Computed values

Within r²SCAN+rVV10, cubic KNa₃Cl₄ [Pm3̄m, No. 221] is found to have a magnetic moment of 0.00 Bohr magnetons per atom.
Within r²SCAN, monoclinic BaSr₂Br₅Cl [Pm, No. 6] is found to have a magnetic moment of 0.00 Bohr magnetons per atom.
cubic LuTcMnAl [F4̄3m, No. 216] was studied in PBE, where its magnetic moment equals 0.00 Bohr magnetons per atom.
Within r²SCAN+rVV10, tetragonal La₂SnSbTe₂ [P4̄m2, No. 115] is found to have a magnetic moment of 0.00 Bohr magnetons per atom.
monoclinic LiPSe₂ [Pm, No. 6] was studied in r²SCAN, where its magnetic moment equals 0.00 Bohr magnetons per atom.
hexagonal Ti₄AgC₂I [P6̄m2, No. 187] was studied in r²SCAN+rVV10, where its magnetic moment equals 0.17 Bohr magnetons per atom.
Ta2NiH2 [I4cm] was studied in r²SCAN, where its magnetic moment equals 0.09 Bohr magnetons per atom.
Within r²SCAN, tetragonal Na₂AlBS₄ [I4̄, No. 82] is found to have a magnetic moment of 0.00 Bohr magnetons per atom.
Within BEEF-vdW, ScAgGe [P63mc] is found to have a magnetic moment of 0.00 Bohr magnetons per atom.
Within r²SCAN+rVV10, hexagonal SrCu [P6₃/mmc, No. 194] is found to have a magnetic moment of 0.00 Bohr magnetons per atom.
ThAlB [P63/mmc] was studied in r²SCAN+rVV10, where its magnetic moment equals 0.00 Bohr magnetons per atom.
trigonal Li₂HF [P3m1, No. 156] was studied in r²SCAN, where its magnetic moment equals 0.00 Bohr magnetons per atom.
Within r²SCAN, CuGaSi2As4 [I-4] is found to have a magnetic moment of 0.00 Bohr magnetons per atom.
Within r²SCAN+rVV10, LaAu2Si2 [I4/mmm] is found to have a magnetic moment of 0.00 Bohr magnetons per atom.
orthorhombic Rb₄MgZnO₄ [I222, No. 23] was studied in HSE06, where its magnetic moment equals 0.00 Bohr magnetons per atom.
rhombohedral LaOsI [R3̄m, No. 166] was studied in r²SCAN+rVV10, where its magnetic moment equals 0.00 Bohr magnetons per atom.